Calculated properties

Within transition-state theory on r2SCAN+rVV10 (no better than guessing on published processes), the initial uptake of tricarbonyl(trimethylenemethane)ruthenium after the inhibitor benzenethiol (100 Pa; a layer with a one-molecule gap in each cell wherever it stays) on adsorbate-free Ru(0001) against model SiOCH (methylated a-SiO2, 2.8 Si-bound CH3 and 1.4 OH per square nanometre) (precursor partial pressure 10 Pa) (remark: this method missed its lab check on sticking probabilities; first steps on ideal surfaces, not a film's selectivity; one patch of a glass that a learned potential made; the limits are for a further step that takes 1 s or no time; the slab may have a lower form; this approach missed its lab check on selectivity; uptake on Ru(0001) may be too high; uptake on SiOCH may be too low) is found to have a lower bound on the orders of magnitude by which uptake is faster on Ru(0001) than on SiOCH at 250 °C of 9.7, a lower bound on the orders of magnitude by which uptake is faster on Ru(0001) than on SiOCH at 350 °C of 8.9, an upper limit of log10 of the uptake rate on Ru(0001) over that on SiOCH at 250 °C of 11.1 and an upper limit of log10 of the uptake rate on Ru(0001) over that on SiOCH at 350 °C of 12.2.